Formula, Symmetry, Case, Method, Remark, Result
perovskite-type BaZrO3 with 1 W on the Zr sublattice and 1 vacancy on the Ba sublattice per 8 formula units, -, "zero-stress geometry in R3m, lowest-energy atomic arrangement found, axes chosen so that a_pc ≤ b_pc ≤ c_pc", DFT-LDA, not checked against measurements; includes local shifts around the defects, average a-axis polar displacement of zirconium atoms 0.039 Å; mean Zr polar displacement along the b axis 0.039 Å; average polar displacement of Zr along c 0.039 Å; ionic polarization P_ion (nominal charges) 10.0 μC cm⁻²
"initially bare α-Al2O3(1-102), after replacing 0.8 O per nm² by 2 Cl each", -, "reaction O(surface) + 2 HCl(g) → 2 Cl(surface) + H2O(g), 1.22 nm² cell", RPA@PBEsol//r²SCAN+rVV10, not checked against measurements, "avg. reaction energy, zero to current coverage -0.91 eV"
beta-trisilicon tetranitride, #176, "mercury replacing silicon, charge +1, spin 3/2, about C1 symmetry, nucleus: Si with 4 N at 1.71 to 1.74 Å, 1.74 Å from the atom with the most spin, the higher in isotropic coupling's size of 2 such", HSE06 hybrid DFT, the ground state is unsure, Voronoi spin population of the atom 0.000 electrons; atomic s spin population ρ_s (PAW sphere) -0.003 electrons; p contribution to the site's PAW-sphere spin magnetisation -0.008 electrons; integrated d spin density inside the atomic PAW sphere 0.006 electrons
gaseous cod, -, "name: 1,5-cyclooctadiene", binary-encounter-Bethe (BEB) theory on G0W0 levels//ωB97X-D3(BJ), not checked against measurements, ⟨σ_ion v⟩ for Maxwellian electrons at kT_e = 2 eV 5.9e-16 m³/s; ⟨σ_ion v⟩ for Maxwellian electrons at kT_e = 3 eV 4.6e-15 m³/s; ⟨σ_ion v⟩ for Maxwellian electrons at kT_e = 5 eV 2.9e-14 m³/s; ⟨σ_ion v⟩ for Maxwellian electrons at kT_e = 10 eV 1.5e-13 m³/s
reaction Ir(CH2CHCH2)(CO)3(g) + 3 O2(g) → Ir(s) + 3 CO2(g) + 3 CO(g) + 5/2 H2(g), -, -, CCSD(T) with measured sublimation enthalpies, -, ΔH(298 K) of reaction -11.56 eV
the gas-phase ligand exchange Co(CH2CHCH2)(CO)3 + Al(C2H5)3 → Co(C2H5)(CO)3 + Al(CH2CHCH2)(C2H5)2, -, -, transition-state theory with Eckart tunneling on r²SCAN-D4//ωB97X-D3(BJ), not checked against measurements; a lower saddle may exist, log10(k_∞/cm³ molecule⁻¹ s⁻¹) at 100 °C -26.3; log10(k_∞/cm³ molecule⁻¹ s⁻¹) at 200 °C -24.2; log10(k_∞/cm³ molecule⁻¹ s⁻¹) at 300 °C -22.8; log10(k_∞/cm³ molecule⁻¹ s⁻¹) at 400 °C -21.8
2H-aluminium nitride, -, "carbon replacing nitrogen paired with lithium replacing aluminum, charge -2, spin 1/2, about C3v symmetry, nucleus: Al with 4 N at 1.90 to 1.94 Å, 2.8 Å from the atom with the most spin", r²SCAN on HSE06 geometries, -, ²⁷Al C_Q 5.16 MHz; Voronoi spin population of the atom 0.009 electrons
reaction of H3PO4(aq) with the low-k SiOCH model cluster Si(CH3)(OH)2-OSiH3 that cleaves the Si–O bond, -, "1 M etchant, 2 more waters treated explicitly, associative channel", r²SCAN-D4/SMD//B3LYP-D4, this method missed its lab check; the change with temperature is unreliable, per-bond log10 TST rate (rate in s⁻¹) for 1 M etchant at T = 80 °C 0.7; per-bond log10 TST rate (rate in s⁻¹) for 1 M etchant at T = 160 °C 1.3
"Ge(110), with one F on each top Ge atom", -, "etch step (*Ge)(*GeF)GeF2 + H2O(g) → (*Ge)GeF2(OH) + *GeHF (H2O breaking the Ge-Ge chain bond; once the site has reacted with 1 F2), 1.36 nm² cell", RPBE//r²SCAN+rVV10, not checked against measurements, ΔE_ads prior to reaction (< 0 when bound) -0.22 eV; E(product) − E(separated reactants) 0.54 eV
reaction 5/3 AlH3(N(CH3)3)(g) + WCl5(g) → W(s) + 5/3 AlCl3(g) + 5/3 N(CH3)3(g) + 5/2 H2(g), -, -, rev-vdW-DF2, "this method missed its lab check, putting depositions too far uphill", "ΔE_elec of reaction -4.27 eV; free energy of reaction, ΔG_r, at 200 °C and a partial pressure of 1 bar for each gas -6.24 eV; free energy of reaction, ΔG_r, at 300 °C and a partial pressure of 1 bar for each gas -6.62 eV; free energy of reaction, ΔG_r, at 400 °C and a partial pressure of 1 bar for each gas -7.00 eV"
interstitial chlorine in amorphous indium gallium zinc oxide (In:Ga:Zn = 5:1:3), -, "at a site where it rests at charge -1 as a chloride ion, with Cl bonded to Zn at 2.32 Å, In at 2.64 Å, Zn at 2.69 Å, Zn at 2.76 Å, Fermi level at the conduction band minimum, against ½Cl2", r2SCAN meta-GGA, a learned potential made the glass; not checked against measurements; one site in one model; includes a lasting rearrangement of the glass, E^f (q = -1) -1.19 eV
alpha-quartz SiO2, P3221, "Ag on Si's site, net spin 2 μB at charge +1 and 1 μB at charge 0", r2SCAN meta-GGA, the same atoms are lower as another defect; one charge would lose its carrier to a band; such energies were too low in their lab check, "E_em^vert (e⁻ capture, initial q = +1) 5.97 eV; vertical photoionization energy for hole emission from charge state +1 0.64 eV"
CaMgSi2O6 glass, -, "reaction Ca-O + NH3 → Ca-NH2 + H-O of one molecule with one Ca-O bond, one representative 2.36 Å Ca–O bond, attacked Ca bonded to 6 O, leaving O bonded to 1 Si, 1 Mg and 1 Ca at 104° and 129° to the bond", transition-state theory on r²SCAN+rVV10, not checked against measurements; a learned potential made the glass; other bonds change too; may be several orders of magnitude too high; the search is unsure in glasses with a metal; the attacked bond doesn't fully break; no tunnelling or back reaction, "lg r at 25 °C (reaction frequency r per bond in s⁻¹, gas uptake equilibrated at 1 bar) -28.6"
bilayer of GaSe-type In2SSe (S-In-In-Se from the bottom) on InSe in AbbA CbbC stacking, -, "anion positions in capital letters, lowest plane first, strained to remove the lattice mismatch", rev-vdW-DF2, not checked against measurements, dipole potential step (upper vacuum relative to lower vacuum) 161.7 mV; interlayer C-mode frequency (rigid-layer approximation) 15.2 cm⁻¹; rigid-layer compressional mode frequency 23.0 cm⁻¹
N2 adsorbed on bare hexagonal La2O3(0001), -, "coverage 0.83 per nm², intact", r²SCAN+rVV10, -, binding energy to the surface (negative if bound) -0.21 eV
"N2O* on (CH3)3CN-precovered Mo(110), 2.9 (CH3)3CN nm⁻²", -, 1.75 nm² surface supercell, rev-vdW-DF2, this method missed its lab check on clean surfaces; an adsorbed state may be short-lived; it may split as it lands, ΔE_ads (negative for stable adsorption) -2.41 eV